DFT results

According to DFT (LDA), a pair of identically oriented GaS monolayers undergoing interlayer slip from AbbA BccB to AbbA CaaC stacking (under 2 GPa of vertical compressive stress, atomic planes lettered upward, capitals mark anions) (remark: the same calculation in r2SCAN+rVV10 missed its lab check) has a shear soliton width (Frenkel-Kontorova model) of 2.89 nm.